First-principles data

DFT-HSE06 gives orthorhombic thallium niobate (TlNbO$_{3}$) (Ima2) a calculated band-gap energy of 1.67 eV.
DFT-r2SCAN predicts that tetragonal Sn$_{2}$Ru (I4/mcm) has a calculated band-gap energy of 0.00 eV.
DFT-HSE06 predicts that triclinic Pt$_{2}$Ge$_{3}$Ir$_{2}$S$_{5}$ (P1) has a calculated band-gap energy of 0.65 eV.
DFT-HSE06 predicts that rhombohedral Th$_{3}$Bi$_{2}$O$_{8}$I$_{2}$ (R-3m) has a calculated band-gap energy of 3.00 eV.
PBE0 predicts that tetragonal CrLi$_{3}$H$_{2}$O$_{2}$ (I4/mmm) has a calculated band-gap energy of 5.01 eV.
DFT-r2SCAN gives hexagonal WAcLuO$_{6}$ (P6$_{3}$22) a calculated band-gap energy of 3.56 eV.
DFT-HSE06 predicts that γ-C2S (Pnma) has a calculated band-gap energy of 5.92 eV.
In experiments on MnF2 (rutile, P42/mnm), the band gap is 9.0 eV. r2SCANh gives trigonal manganese difluoride (MnF$_{2}$) (P-31m) a calculated band-gap energy of 4.05 eV.
r2SCAN+U predicts that tetragonal NiCs$_{2}$F$_{4}$ (P4/mmm) has a calculated band-gap energy of 4.84 eV.
HSEsol predicts that Sr2NF (Fd-3m) has a calculated band-gap energy of 2.49 eV.
r2SCAN+U predicts that rhombohedral AlFe$_{3}$Li$_{4}$O$_{8}$ (R-3m) has a calculated band-gap energy of 1.97 eV.
DFT-r2SCAN gives hexagonal Os$_{5}$V$_{3}$Si (P-6) a calculated band-gap energy of 0.00 eV.